First-principles data

At the HSE06-D3(BJ)//r2SCAN+rVV10 level, the reaction O-SiH3* + NH2 → O-SiH2* + NH3 (hydrogen abstraction by a radical; following O-H* + SiH3(NiPr2) → O-SiH3* + HNiPr2; the grafted Si is bonded to one O of the surface) on hydroxylated α-cristobalite SiO2(101) (single silanols, 4.9 OH/nm²) (calculated in a cell of 1.63 square nanometers) shows a computed gap between the highest occupied and lowest unoccupied levels of the unreacted thin slab (surface states included) of 7.51 eV, a position of the slab's highest filled level on the vacuum scale prior to the reaction step of -8.85 eV, a pre-reaction slab LUMO (vs. vacuum) of -1.34 eV, a computed E_LUMO − E_HOMO of the thin slab in the TS configuration (surface states counted) of 3.41 eV, a computed band gap of the thin slab after the reaction step (surface states included, any gas-phase product removed) of 3.08 eV and an E_HOMO (slab, vs. vacuum, after reaction, any gas product removed) of -6.00 eV.
According to HSE06-D3(BJ)//r2SCAN+rVV10, the etch step COF2(g) → COF (on 1 Ge) + F (on 1 Ge) (COF2 breaking its C-F bond) on bare Ge(100), with buckled dimers (p(2×2)) (1.28 nm² cell) (remark: its k-points omit Γ, so the gap may be too wide) has a computed gap between the highest occupied and lowest unoccupied levels of the thin slab before reaction, including surface states of 0.75 eV, a vacuum-referenced highest occupied eigenvalue of the slab prior to the step of -5.08 eV, an E_LUMO (slab, before reaction, vs. vacuum) of -4.33 eV, a computed thin-slab energy gap at the reaction saddle point, taking surface states into account of 1.01 eV and a computed Eg of the thin slab with adsorbed products, surface states included of 0.93 eV.
According to HSE06-D3(BJ)//r2SCAN+rVV10, the etch step (*N)2(*NH)SiF + H2O(g) → (*N)(*NH)SiF(OH) + *NH (H2O breaking the Si-N back bond (to *N)) on β-Si3N4(0001) with 6.0 × 10¹⁴ OH/cm² and 6.0 × 10¹⁴ NH/cm² (computational cell spanning 1.50 nm² in the surface plane) (remark: one edge is a state of the slab's back; the surface is metastable, as it has a lower form) has a computed gap between the highest occupied and lowest unoccupied levels of the thin slab before reaction, including surface states of 4.99 eV, a vacuum-referenced highest occupied eigenvalue of the slab prior to the step of -7.22 eV, an E_LUMO (slab, before reaction, vs. vacuum) of -2.22 eV and a computed Eg of the thin slab with adsorbed products, surface states included of 5.02 eV.
According to r2SCAN+rVV10, the etch step (*Si)GeHF2 + HF(g) + H2O(g) → *SiH + GeHF3(g) + H2O(g) (HF breaking the last Ge-Si back bond, with H2O as the proton's relay) on Si(111), with one H on each top Si atom (1.15 nm² cell) (remark: its k-points omit Γ, so the gap may be too wide) has a computed gap between the highest occupied and lowest unoccupied levels of the thin slab before reaction, including surface states of 1.43 eV, a computed thin-slab energy gap at the reaction saddle point, taking surface states into account of 1.44 eV and a computed band gap Eg of the thin slab after reaction (surface states included, any gas-phase product removed) of 1.43 eV.
At the HSE06-D3(BJ)//r2SCAN+rVV10 level, the etch step *Al + *OH + HBr(g) → *Al-Br + H2O(g) (HBr turning OH into H2O) on AlN(0001) with 75% of the top-layer Al atoms terminated by OH and 25% by H2O (computational cell spanning 1.00 nm² in the surface plane) (remark: one edge is a state of the slab's back; the polar slab has an unscreened field; the surface is metastable, as it has a lower form) shows a computed gap between the highest occupied and lowest unoccupied levels of the thin slab before reaction, including surface states of 4.02 eV, a vacuum-referenced highest occupied eigenvalue of the slab prior to the step of -7.55 eV and an E_LUMO (slab, before reaction, vs. vacuum) of -3.53 eV.
According to HSE06-D3(BJ)//r2SCAN+rVV10, the etch step Br2(g) → Br (on 1 In and 1 Zn) + Br (on 1 O) (Br2 breaking its Br-Br bond) on bare amorphous InGaZnO4 (1.16 nm² cell) (remark: one patch of a glass that a learned potential made) has a computed gap between the highest occupied and lowest unoccupied levels of the thin slab before reaction, including surface states of 2.99 eV, a vacuum-referenced highest occupied eigenvalue of the slab prior to the step of -8.03 eV, an E_LUMO (slab, before reaction, vs. vacuum) of -5.04 eV and a computed Eg of the thin slab with adsorbed products, surface states included of 2.85 eV.